Computed values

[MACE-MPA-0 (machine-learned potential)] tetragonal zircon BiVO4, +0.8% uniaxial strain along [100]: lowest zone-center optical phonon frequency (negative if imaginary) = 66.89 1/cm